r2SCAN meta-GGA run on monoclinic hafnium oxide (P21/c), H_i-Ca_Hf associate, total magnetic moment 1 μB for q = -2 and 0 μB for q = -3, metastable configuration at q = -2 (remark: one charge is never the lowest (negative U); the pair isn't bound at some charges; such energies were too low in their lab check) finished: photon energy of vertical emission on electron capture at charge -2, if radiative = 0.16 eV, E_opt (vertical), electron photoionization to the conduction band from charge -3 = 3.79 eV
harmonic transition-state theory on optB88-vdW//rev-vdW-DF2 run on elementary step Hf(NH2)F2* → Hf(NH)F2* + H* at the Hf/N-terminated (100) surface of HfN (remark: the same calculation in rev-vdW-DF2 missed its lab check on barriers; the barrier may be too low, as DFT didn't follow the whole path) finished: base-10 logarithm of the forward reaction rate constant in s⁻¹ at 200 °C = 5.5, base-10 logarithm of the forward reaction rate constant in s⁻¹ at 300 °C = 6.8, base-10 logarithm of the forward reaction rate constant in s⁻¹ at 400 °C = 7.7, 300 °C reverse rate constant per site at unit coverages, log10(k/s⁻¹) = 2.4
PBE0-D3(BJ)//ωB97X-D3(BJ) run on gas-phase dissociative ionization e⁻ + Sb(SiMe3)Cl2 → Sb(SiMe3)Cl + Cl⁺ + 2 e⁻ (remark: not checked against measurements) finished: thermochemical threshold at 0 K = 16.33 eV
r2SCAN+rVV10 run on O at the coincidence interface of Cu(111) with two sheets of 2H-MoS2, area per solute 1.04 nm², supercell with 19:12 surface cells, rotation angle 6.6°, in-plane strains in MoS2 of -0.2% and -0.2% (remark: not checked against measurements; an idealized interface, with no sites tried inside the MoS2) finished: ΔEFS of an interstitial solute, bulk Cu site to Cu fracture surface (negative if bound) = -1.93 eV
TASK on r2SCAN geometries run on In2O3 (Ia-3) doped with niobium to 4.8×10²⁰ cm⁻³ (1.56% of the indium sites), periodically repeated neutral dopants, site with 6 O neighbors and point symmetry 2, r2SCAN lattice constants of the pristine host, no SOC (remark: the same calculation in HSE06 missed its lab check) finished: calculated Δ(EC − EV) on doping for the host-like band edges = 0.001 eV
LAK on r2SCAN geometries run on a-Ga-Zn-O (cation ratio Ga:Zn = 1:2), O atom (bonded to 3 Zn at 1.90 to 1.91 Å), quenched, defect-free, sample ID 3 (remark: such values missed their lab check; a learned potential made the glass) finished: ¹⁷O NMR quadrupolar coupling parameter C_Q = 3.82 MHz
r2SCAN meta-GGA run on an O vacancy with added NH near the interface of amorphous HfO2 on amorphous In2O3, 0.0 Å into the amorphous HfO2 from interface 1 (remark: one site in one model; one charge is only metastable; the glass itself may hold the carrier; the passivant doesn't stay bonded at the defect; the defect moves or rebonds away from this site; includes a wider rearrangement of the stack; its depth differs with its charge; the same calculation in HSE06 missed its lab check) finished: defect level (+6/+5) above EV of a-In2O3 = -0.19 eV
DFT (PBEsol) run on interstitial F at the RuAl(110)/O-terminated α-quartz SiO2(0001) interface, area per solute 1.26 nm², supercell with 10:6 surface cells, rotation angle 0°, in-plane strains in SiO2 of 1.1% and -1% (remark: the same calculation in r2SCAN missed its lab check; an idealized interface, with no sites tried inside the SiO2; the partner has distorted; the interface was relaxed in a higher electronic state; the conductor would break within itself first; the fracture surfaces are metastable; the bare oxygen-rich face may have a lower form) finished: Rice-Wang embrittlement energy per solute atom, signed negative for embrittlers and positive for cohesion enhancers, solute ending up on the RuAl fracture surface = -1.05 eV
r2SCAN+rVV10//rev-vdW-DF2 run on CO2* → CO* + O* on the Al-terminated D0₂₃ ZrAl3(110) surface (remark: the same calculation in rev-vdW-DF2 missed its lab check) finished: activation barrier relative to the adsorbed reactant = 0.20 eV, transition-state energy referenced to the vapor-phase reactant = -0.85 eV
HSE06 ΔSCF on r2SCAN+rVV10 geometries run on α-cristobalite SiO2(101) with 4.9 Q³ silanols/nm², Sb atom (in C2H5OSb; bonded to O, and to O of the surface) of the adsorbed product of the step O-Sb(OEt)2* + H → O-Sb(OEt)* + EtOH (earlier: Sb(OEt)3 binds at O-H and loses OEt as EtOH), at a coverage of 0.61/nm² (remark: not checked against measurements; the product may have lower forms; less sure, as electrons probably drifted into a level that the hole pulls down; about the mean of a spin-split line) finished: core-level Sb 3d5/2 binding-energy shift (relative to Sb bonded to 3 O in gaseous Sb(OEt)3) = -0.27 eV
DFT (PBEsol) run on otherwise clean Si0.75Ge0.25(001)-2×1, band of the Si-H stretch of SiH bonded to three Si (one mode per cell) at the reacting site before the step H* + H* → H2(g) (at the two atoms of one dimer (Si-H and Si-H)), 2.4 nm² surface cell finished: d_avg of the bonds involved in the stretching mode = 1.505 Å
r2SCAN+rVV10 with HSE06 band edges run on ZnMgSe2 (P-4m2), point defect Pt_Mg, alloy with an ordered atomic arrangement (remark: spin-orbit coupling matters here, and is left out; less sure for a partly filled d or f shell; the host's gap may be too narrow) finished: E(+1/0) - E_VBM = 0.97 eV, donor ionization energy (+1/0) = 1.97 eV, acceptor ionization energy (0/-1) = 1.91 eV, E_CBM - E(0/-1) = 1.03 eV, E(-1/-2) - E_VBM = 2.64 eV, E_CBM - E(-1/-2) = 0.30 eV
PBEsol on r2SCAN geometries run on H-terminated Si(111) with 7.8 H per nm² replaced by Cl, one impact of a neutral 25 eV Ar atom, 0° incidence, line of flight 1.72 Å from Cl located 2.1 Å above the top and 1.72 Å from Si located at the top, surface temperature 0 K, at the frame of greatest force on the projectile (remark: not checked against measurements; one trajectory, not a mean) finished: E_pot − E_pot(slab at rest, projectile at ∞) = 4.95 eV
B3LYP-D4/C-PCM run on the first intermediate in the aqueous cleavage of the Si-N bond of SiF3-NHCH3 (a cluster model of SiCN) by HF2⁻, 3 further explicit waters, etchant at 1 mol/L, associative path; at this point: adduct finished: d(Si–N) for the bond to the leaving group = 1.729 Å
rev-vdW-DF2//r2SCAN+rVV10 run on otherwise uncovered (10-10) surface of GaN, reaction Ga(CH3)3(g) + NH2* → NH(Ga(CH3)2)* + CH4(g) (exchange with a surface group; the two bonds swap partners) at a surface Ga atom, H* on an N next to the site, 1.32 nm² cell (remark: not checked against measurements; a higher saddle may lie on the way; the saddle covers only a later part of the step) finished: activation energy from the start of the reaction path = 1.46 eV, apparent barrier referenced to separated reactants = -1.20 eV
ωB97M-V/SMD//B3LYP-D4 run on the aqueous cleavage of the Si-O bond of Si(OH)3-OB(OH)2 (a cluster model of borosilicate glass) by HF with H3PO4, 3 further explicit waters, etchant at 1 mol/L, its parts already together, associative path (remark: this method missed its lab check) finished: ΔG‡ at 25 °C (maximum rise in G from the reactants or any prior minimum) = 63.9 kJ/mol, lg(k/s⁻¹) per bond from Eyring theory at 25 °C and c(preassociated etchant) = 1 mol/L = 1.6
r2SCAN on HSE06 geometries run on α-alumina (R-3c), point defect Co_Al, charge +1, spin 1/2, about C3 symmetry, nucleus: O with 4 Al at 1.83 to 1.98 Å, 3.79 Å from the atom with the most spin, mean of 3 alike finished: ¹⁷O quadrupolar coupling constant CQ = 2.21 MHz, ∫(ρ↑ − ρ↓) dV over the atom's Voronoi cell = 0.002 electrons
r2SCAN on HSE06 geometries run on β-Ga2O3 (C2/m), Ca on Ga's site next to In on Ga's site, charge +1, spin 1, on the Ga site with 6 O at a mean 2.00 Å and the Ga site with 6 O at a mean 2.00 Å, about C1 symmetry, nucleus: Ga with 6 O at 1.92 to 2.08 Å, 2.08 Å from the atom with the most spin (remark: the isotropic part lacks core polarization; in a test radical the isotropic part was over 25% off the all-electron value) finished: gallium-69 contact hyperfine constant = -21.2 MHz, Ga-69 dipolar hyperfine constant A_dip (A∥ = A_iso + 2A_dip) = -0.25 MHz
PBEsol on rescaled r2SCAN geometries run on AlIr (Pm-3m), isolated [111] nanowire with a diameter of 2 nm, made, 122 atoms per unit cell, composition Al61Ir61 finished: g(EF), electronic density of states per atom at the Fermi level = 0.257 states/(eV atom)
LDA on r2SCAN+rVV10 geometries run on substrate-free Hf0.5Zr0.5O2 film with a thickness of 8 cation layers, cut parallel to the (011) plane of the polar Pca21 crystal, bare slab strained biaxially to -3%, with c as the polar axis and Hf planes alternating with Zr planes (remark: not checked against measurements; includes the effect of the field from its faces' net charge; it may have no barrier to the lower form; only metastable) finished: surface excess energy per unit area, averaged over both sides and referenced to the equally strained crystal = 2.295 J/m^2, E_rel (ref. bulk m-phase, P21/c, at zero strain) = 706.4 meV per cation
ωB97X-D3(BJ) run on oxidative addition reaction RhH(CO)3 + SiHCl3 → RhH2(SiCl3)(CO)3 in the gas phase finished: q_Hirshfeld(Rh) in the first reactant = 0.07 e, reacting Si-H bond distance in reactant 2 = 1.47 Å, Si–H Mayer bond order in the second reactant (reacting bond) = 0.94, Si Hirshfeld charge (reactant 2) = 0.35 e
HSE06 on r2SCAN geometries run on a-In-Zn-O (cation ratio In:Zn = 1:3), Zn atom (bonded to 4 O; 3.86 Å from the defect) at an O vacancy (charge 0; the missing O was bonded to 2 In and 1 Zn; nearest metals Zn at 1.2 Å, In at 1.9 Å, In at 2.1 Å, Zn at 3.2 Å and Zn at 3.4 Å) (remark: such values missed their lab check; a learned potential made the glass) finished: ⁶⁷Zn quadrupole coupling C_Q (eQV_zz/h) = -22.4 MHz
r2SCAN meta-GGA run on Sc at the Σ17 (530)/[001] STGB of body-centered cubic Mo, solute on the Mo site 1.9 Å away from the interface plane, boundary area of 0.87 nm² per solute atom (remark: this method missed its lab check) finished: segregation energy relative to a substitutional site in bulk Mo (negative = favorable segregation) = -0.33 eV
ωB97M-V/SMD//B3LYP-D4 run on Int2 of Si-Si bond breaking in SiF3-SiH2F by OH⁻ in aqueous solution (cluster model of silicon), 3 further explicit waters, etchant at 1 mol/L, associative path; at this point: with the bond broken and a new group on the center finished: IAO-derived charge of the silicon center = 2.12 e, IAO charge on the leaving Si = 0.23 e, Si-O Wiberg bond order (new bond) = 0.90